DFT results

Calculations on the (112̄0) rhombohedral Ca₄La surface in R3̄m (7.6 Å thick layer) with r2SCAN yield a theoretical band gap of 0.0 eV. With r2SCAN, we obtain for a V_{Hf}⁰ center (site 2 of 2) in orthorhombic HfSnO₄ in Pmmm (vs. pure elements, 24 atoms/cell) (remark: doubtful: it includes the strain energy of another functional's geometry) a defect formation energy of 19.1 eV. Calculations on the (101) tetragonal Zr₂Sn surface in I4/mcm (8.7 Å thick layer) with HSE06 (remark: doubtful: it includes the strain energy of another functional's geometry) yield a surface energy of 1.6 J/m². With r2SCAN, we obtain for the (101̄0) hexagonal RhPdAs surface in P6̄2m (16.7 Å thick layer) a mean distance to the nearest neighbour of 2.449 Å, a distance between the film's outermost nuclei of 15.24 Å and a shortest distance between two atoms of 2.370 Å. Calculations on a neutral F interstitial in In3AlP3As in Cm (32-atom cell, from the pure elements) with SevenNet-l3i5 (machine-learned potential) yield a defect formation energy of -2.8 eV. Calculations on a 2D form of monoclinic ordered PtS₁.₅Se₀.₅ in P2₁/m (2L) with rev-vdW-DF2 yield an ionization potential of 5.6 eV. Calculations on a Br_{At} center in rhombohedral Ca₂SbAt in R3̄m (1 out of 7) with PET-MAD-S 1.6 (machine-learned potential) yield a substitution energy of -0.9 eV. Calculations on a Sn_{Ti} center (site 1 of 2) in tetragonal HfTi₂VN₄ in P4mm (1 out of 8) with r2SCAN yield a spin polarisation near the Fermi level of 22.10 %, a net spin moment of the cell of 7.829 μB and a largest spin moment on one atom of 1.702 μB.